Ba2Ta6O15(TeO3)2 (C2/m), Ba_i diffusion, ion charge: 2, path: the easiest | r2SCAN on a learned potential's paths | E_mig: 5.56 eV